Task: estimate the r2SCAN+rVV10 result for Nb₂Se₂IBr (Imm2, No. 44).
Answer: calculated VBM–CBM gap 0.29 eV

Q: What does HSE give for TlC₃ON₃ (C2/c, No. 15)?
A: The calculated VBM–CBM gap is 2.85 eV.

Task: estimate the HSE result for Fr₂LiCmI₆ (Fm3̄m, No. 225).
Answer: calculated VBM–CBM gap 4.05 eV

Q: What does r2SCAN+rVV10 give for the cesium gadolinium yttrium telluride Cs₂GdYTe₄ (P3̄m1, No. 164)?
A: The calculated VBM–CBM gap is 1.62 eV.

Task: estimate the HSE result for Ho₂SiO₄S (Pbcm, No. 57) (remark: 4f levels left out).
Answer: calculated VBM–CBM gap 3.76 eV

Q: What does r²SCAN give for the yttrium palladium silicide YPd₆Si₄ (P6̄m2, No. 187)?
A: The calculated VBM–CBM gap is 0.00 eV.

Task: estimate the HSE result for HgNO2 (P21/c).
Answer: calculated VBM–CBM gap 3.20 eV

Q: What does r2SCAN+rVV10 give for C₂₀H₁₃BrO₅ (P1̄, No. 2)?
A: The calculated VBM–CBM gap is 1.22 eV.

Q: What does r²SCAN give for the calcium aluminum germanide Ca₃Al₂Ge₂ (C2/m, No. 12)?
A: The calculated VBM–CBM gap is 0.00 eV.

Q: What does HSE give for RbSbClF3 (P-1)?
A: The calculated VBM–CBM gap is 5.26 eV.

Task: estimate the HSE result for C₁₂H₁₂BN₈O₄PbRe (P1̄, No. 2).
Answer: calculated VBM–CBM gap 4.28 eV

Q: What does HSE give for the thallium iron bromide Tl₂Fe₂Br₇ (Cm, No. 8)?
A: The calculated VBM–CBM gap is 2.41 eV.

Q: What does HSE give for Y₃AsP₂ (I4/mmm, No. 139)?
A: The calculated VBM–CBM gap is 0.00 eV.

Task: estimate the HSE result for the protactinium osmium silicide Pa₂OsSi₂ (Immm, No. 71).
Answer: calculated VBM–CBM gap 0.00 eV

Q: What does HSE give for the thallium strontium protactinium telluride Tl₃Sr₂PaTe₆ (C2/m, No. 12)?
A: The calculated VBM–CBM gap is 1.54 eV.

Task: estimate the HSE result for the rubidium copper manganese telluride RbCuMnTe₂ (I4̄m2, No. 119).
Answer: calculated VBM–CBM gap 2.45 eV